Computed values

* lutetium scandate(100) slab (Pnma), 8.4 Å film: vdW-DF-cx E_vac − E_CBM 2.60 eV
* MnPt₄PdAs (P4/mmm), neutral point defect Pt_Pd, 28-atom cell, from the pure elements: r2SCAN-L (remark: doubtful: it includes the strain energy of another functional's geometry) formation enthalpy 0.01 eV
* Ta₅VMo₄ (P4/mmm): hybrid DFT (HSE06) (remark: doubtful: it includes the strain energy of another functional's geometry) formation energy -0.16 eV/atom
* IrCu2 (P-3m1), (0001) surface, 6.3 Å film: r2SCAN-L E_surf 1.75 J m-2
* PtPd₃In₄ (R3), neutral point defect Vac_Pt, 32-atom cell: vdW-DF (remark: doubtful) DOS near EF (about ±0.4 eV) 0.299 states/eV per atom
* Y₂Nb₃C₄ (C2/m): PET-OMAD-S (machine-learned potential) GH 99.13 GPa, polycrystalline Young's modulus (Hill) 246.3 GPa, maximum phonon frequency at Γ (simulation cell) 649.8 cm^-1, Poisson's ratio from the Hill-averaged bulk and shear moduli 0.242, longitudinal acoustic velocity (polycrystalline average) 6.585 km/s, transverse acoustic velocity vT in polycrystalline form 3.840 km/s
* LaCN₂F(110) slab (P2₁/m), 9.4 Å film: DFT (PBEsol) computed lowest direct band-gap energy E_dir 3.042 eV
* lead(IV) sulfide (Pnnm): hybrid DFT (HSE06) computed lowest direct band-gap energy E_dir 1.612 eV
* wurtzite-derived beryllium silicon nitride, point defect Ag_Si, 1 in 8: DFT (r2SCAN) (remark: doubtful: the cell isn't fully relaxed) substitutional energy 10.09 eV
* ordered Ni₅Sn₀.₅Si₀.₅Se₂ (Cmmm): r2SCAN-L DOS near EF (about ±0.4 eV) 0.605 states/eV per atom
* KAuBr₆ (P-1), point defect Cs_K, 1 in 4: DFT (PBEsol) substitutional energy -0.23 eV
* Sr3SiO5 (P4/ncc), Rb substituting for Sr (6-fold site), 1 in 12: DFT (PBEsol) (remark: doubtful) net μ_spin per cell 1 μB
* SrRu₂BGe₂ (P4/mmm), point defect Ba_Sr, 1 in 4: DFT (PBEsol) substitutional energy 0.32 eV
* AgCdGaSe₃ (Cc): DFT (r2SCAN) formation energy -0.59 eV/atom
* ordered Cd₀.₂Zn₀.₈O (Imm2): hybrid DFT (HSE06) a-axis length 3.286 angstrom, b lattice parameter 16.59 angstrom, unit-cell edge length c 4.655 angstrom
* SrAu₂Ga₂Sn (P-3m1): DFT (r2SCAN) volume 22.6 Å3/atom
* Pt₅InGe (P4/mmm), neutral point defect Vac_Pt (12-fold site), 28-atom cell: DFT (PBEsol) DOS near EF (about ±0.4 eV) 0.426 states/eV per atom
* CdGePAs(010) slab (Cc), 8.2 Å film: hybrid DFT (HSE06) E_surf 0.61 J m-2
* HfCo₂Al₅(100) slab (I4/mmm), 3.9 Å film: DFT (r2SCAN) vacuum work function 4.33 eV
* CaPdAlSi2 (I-4m2), (100) surface, 8.1 Å film: DFT (LDA) (remark: doubtful) DOS near EF (about ±0.2 eV) 0.363 states/eV per atom
* MgPt2Si2 (C2/m), (100) surface, 9.9 Å film: hybrid DFT (HSE06) (remark: doubtful: it includes the strain energy of another functional's geometry) E_surf 1.41 J m-2
* Sc₄BiTe₂Se (P2/m): DFT (PBEsol) DOS near EF (about ±0.4 eV) 0.556 states/eV per atom
* KCuCl₂ (R-3m): hybrid DFT (HSE06) (remark: doubtful: it includes the strain energy of another functional's geometry) formation energy -1.36 eV/atom
* Fe₇Co(110) slab (Fmmm), 9.9 Å film: DFT (r2SCAN) net spin moment 2.69 Bohr magnetons per atom
* Cu₆InO₈Cl (Fm-3m), neutral point defect Vac_O, 32-atom cell: DFT (r2SCAN) mean radial displacement of the defect's first coordination shell (positive outward) -0.057 angstrom, maximum displacement of a host atom from its unrelaxed position 0.151 angstrom
* cubic perovskite barium zirconate, point defect Sc_Ba, 1 in 8: DFT (PBEsol) (remark: doubtful) net μ_spin per cell 0.333 μB, maximum atom-resolved spin moment 0.150 μB
* ordered Cd₀.₈Hg₀.₂S₀.₂Te₀.₈ (R3m): hybrid DFT (HSE06) volume 33.3 Å3/atom
* Sr₂ZnNBi(010) slab (P2₁/m), 6.3 Å film: r2SCAN+D3(BJ)-ATM (remark: doubtful) VBM depth below vacuum 3.65 eV
* Zr5Al2Sb (Fmmm), neutral Al vacancy, 32-atom cell: MS-PBEl (remark: doubtful: the average over energy may be far from the value at the Fermi level itself, and can even change the other way) DOS near EF (about ±0.4 eV) 1.026 states/eV per atom
* gadolinium tantalate (P2/c), point defect La_Gd, 1 in 4: PBEsol+SOC (remark: doubtful) net μ_spin per cell 20.86 μB, maximum atom-resolved spin moment 6.744 μB, maximum absolute local orbital moment 0.015 μB
* InAuSb₂(11-20) slab (P3m1), 4.3 Å film: DFT (r2SCAN) DOS near EF (about ±0.2 eV) 0.725 states/eV per atom
* ScHfIr₂(110) slab (P4/mmm), 8.8 Å film: TM vacuum work function 4.28 eV